Calculated properties

the gas-phase ligand exchange SiH2Cl2 + AlCl3 → SiHCl3 + AlHCl2 by r²SCAN-D4//ωB97X-D3(BJ) (remark: not checked against measurements) → H(TS) − H(separated reactants) at 298 K on the singlet (S = 0) surface 57.7 kJ mol⁻¹